Computed values

formula	functional	remark	formation energy (against SiH4(g), HCl(g) and H2(g)) [eV]
Ru(0001) with adsorbed SiHCl	rev-vdW-DF2	this method missed its lab check; some starts fell apart, so it may be short-lived	-2.91